Calculated properties

Formula  Symmetry  Method  Result
CdZn3Se2Te2  Pm  Stillinger-Weber (force field)  volume 26.7 Å³/atom
ordered Ir2Ge0.5Si0.5  R-3m, No. 166  optB86b-vdW  energy of formation -0.19 eV/atom